Calculated properties

Calculations on thermal ALD of TiSi2 on Si/Ti-terminated C54-TiSi2(131) (axes a < b < c) from Ti(N(CH3)2)4, then SiH3Cl (doses: 10 Pa for 2 s then 100 Pa for 10 s, with 5 s purges) with a mean-field microkinetic model on RPBE//rev-vdW-DF2 (worse than guessing on published processes) (remark: this model missed its lab check; the model has no sink for the precursor's carbon, so any that stays limits growth; saturation is unsure, as dense layers rebuild the surface; no growth of TiSi2; that may be false, as this functional puts deposition too far uphill) yield a net Si growth per cycle (400 °C) of 0.00 atoms/nm² and a net Ti growth per cycle (400 °C) of 0.00 atoms/nm².
With transition-state theory on rev-vdW-DF2 with r²SCAN+rVV10's prefactor, we obtain for a single Ta adatom on monolayer h-BN (remark: the same calculation in r2SCAN+rVV10 missed its lab check on barriers; a closer site of lower spin may have been missed; functionals disagree on its spin) a rate per path of hopping in the easiest direction (25 °C) of 1.7e+10 s⁻¹.
With ωB97M-V/SMD//B3LYP-D4, we obtain for H$_3$O⁺-assisted cleavage of the In–O bond by HF in water for the In(OH)F(H$_2$O)-OIn(OH)$_2$(H$_2$O) cluster model of In$_2$O$_3$ (reactants plus 3 explicit H2O, preformed etchant complex conc. 1 M, incoming group attaches to the metal first) (remark: this method missed its lab check; a structure keeps a stray imaginary mode; includes the metal's uptake of water; the metal may hold too few waters; forms with a further bridge, which can be much lower, were left out) a Gibbs energy of the second transition state relative to the separated reactants (In-O forms and In-O breaks, 25 °C) of -107.3 kJ/mol.
Calculations on a Zn atom (bonded to 4 O at 1.95 to 2.07 Å) in amorphous In-Ga-Zn oxide (In:Ga:Zn = 1:1:4) (defect-free, quenched sample 6) with r²SCAN with semicore states (remark: such values missed their lab check; a learned potential made the glass; the sign means little, as η is near 1) yield a quadrupole coupling C_Q of ⁶⁷Zn of -12.7 MHz.
With HISS, we obtain for Al on Si's site next to C on Si's site in α-quartz SiO2 [P3221] (net spin 1 μB at charge 0 and 0 μB at charge -1) (remark: this method missed its lab check) a transition level above valence band (0/-1) of 2.69 eV and a transition level below conduction band (0/-1) of 6.28 eV.
Calculations on a surface Cu atom (bonded to 8 Cu, and to N of the adsorbate; 0.1 Å above the adsorbate-free surface's top heavy atom; one of 3 alike) beside intact adsorbed N2O on clean Cu(100) surface (surface concentration Γ = 0.99 nm⁻²) with RPBE ΔSCF on r²SCAN+rVV10 geometries (remark: at best metastable, as a reacted form is lower) yield a core-level Cu 2p3/2 binding energy (from the Fermi level, calibrated to one measured line) of 932.46 eV and a core-level Cu 2p3/2 binding-energy shift (relative to the substrate's own line) of -0.35 eV.
Calculations on interstitial hydrogen in amorphous indium tin zinc oxide (In:Sn:Zn = 3:1:2) with HSE06 hybrid DFT (remark: a learned potential made the glass; not checked against measurements; in r2SCAN it would probably ionise first at some sites; a larger cell would probably lower r2SCAN's barrier at some sites) yield a standard deviation over sites of the lowest single-hop barrier (charge -1, H moves among the metals) of 0.53 eV.
Calculations on CoFe [Pm-3m] (in shear on (112) along [-1-11], other stresses relaxed) with r2SCAN meta-GGA yield a true shear stress (at 21% shear strain) of 12.2 GPa, a true shear stress (at 22.3% shear strain) of 12.3 GPa, a true shear stress (at 24.5% shear strain) of 12.1 GPa and a true shear stress (at 28% shear strain) of 10.9 GPa.
With r²SCAN+rVV10, we obtain for wurtzite Al0.75Sc0.25N with Hf on 2.08% of the cation sites and C on 2.08% of the anion sites (stress-free, one quasi-random Al35Sc12HfCN47 cell, uniform polarization reversal through the layered hexagonal structure) (remark: not checked against measurements) a switching barrier of 109.9 meV per formula unit, an energy of the reversed state relative to the start, with the dopants left in place of 2.5 meV per formula unit and a spontaneous polarization (half the charge switched along c) of 113.9 μC/cm².
With optB88-vdW//rev-vdW-DF2, we obtain for the reaction Ru(MeCp)2* + O* → Ru(cyclo[C(CH2)CHCHCHCH])(MeCp)* + OH* on Ru(0001) precovered with 7.5 O per nm² (surface cell area 1.59 nm²) (remark: the same calculation in rev-vdW-DF2 missed its lab check on clean surfaces' barriers) an activation barrier from the separately adsorbed reactants of 1.47 eV.
Calculations on the complex formed by B on the Mg site and Na on the Mg site in rock-salt MgO (charge -1, spin 1/2, about Cs symmetry, nucleus: B with 3 O at 1.52 to 1.57 Å, 2 Mg at 2.53 Å and 1 Na at 2.56 Å, part of the defect and with the most spin) with r²SCAN on HSE06 geometries (remark: in a test radical the isotropic part was over 25% off the all-electron value) yield an isotropic ¹¹B hyperfine coupling a of 673 MHz and an axial ¹¹B hyperfine coupling b (A∥ = a + 2b) of 37.4 MHz.
Calculations on NO on P's site in free-standing monolayer phosphorene with rev-vdW-DF2 (remark: such values missed their lab check) yield a transition level above valence band (0/-1) of 1.48 eV, a transition level below conduction band (0/-1) of -0.70 eV and a transition level relative to the vacuum level (0/-1) of -3.68 eV.
With RPBE//rev-vdW-DF2, we obtain for RhCl(PF3)2* → RhCl(PF3)* + PF3* on Rh(211) precovered with 5.6 Cl atoms/nm² (1.78 nm² cell) (remark: a bond is so stretched that an adsorbate may be little more than its pieces; an adsorbed state may be short-lived; it may split as it lands) an activation barrier from the adsorbed reactant of 0.05 eV.
With r2SCAN meta-GGA, we obtain for the complex formed by Mg on the Ga site and H in an interstitial position in ZB GaAs (charge 0, Cs symmetry, local vibrational mode: the 5th highest of 5, shared by the defect's Mg and H) (remark: the cell may be too small) a share of the mode's kinetic energy (on the defect's H) of 0.52, a share of the mode's kinetic energy (on the defect's Mg) of 0.25, a share of the mode's kinetic energy (on an As 2.47 Å from the defect's Mg, the higher in share of 2 such) of 0.06, a share of the mode's kinetic energy (on an As 2.47 Å from the defect's Mg, the lower in share of 2 such) of 0.06 and an angle of the motion from a ⟨110⟩ direction (for the defect's H) of 0 degrees.
Calculations on In on Ga's site next to interstitial O in beta-Ga2O3 [C2/m] (in its lowest form at each charge) with HSE06 hybrid DFT (remark: the pair may not be bound; not checked against measurements) yield a change in formation energy at a hydrostatic volume change of -1.5% (charge 0) of 269 meV, a change in formation energy at a hydrostatic volume change of +1.5% (charge 0) of -260 meV, a change in formation energy at -2% biaxial strain in the (001) plane (charge 0) of 442 meV, a change in formation energy at +2% biaxial strain in the (001) plane (charge 0) of -435 meV, a change in formation energy at -1% strain under uniaxial stress along [100] (charge 0) of 20 meV and a change in formation energy at +1% strain under uniaxial stress along [100] (charge 0) of -18 meV.
With HSE06 + one-dimensional multiphonon theory, we obtain for Mn on the B site in c-BAs (net magnetization 4 μB (q = 0), 5 μB (q = -1)) (remark: from an extrapolated curve; other routes probably dominate; such values missed their lab check badly, and real capture can be far faster) a direct multiphonon capture cross-section at 300 K (hole capture at charge -1) of 1.4e-18 cm², a direct multiphonon capture cross-section at 150 K (hole capture at charge -1) of 2.9e-20 cm², a direct multiphonon capture cross-section at 450 K (hole capture at charge -1) of 1.8e-17 cm², a direct multiphonon capture coefficient at 300 K (hole capture at charge -1) of 2.4e-11 cm³/s and an activation energy of the capture cross-section near 300 K (hole capture at charge -1) of 0.16 eV.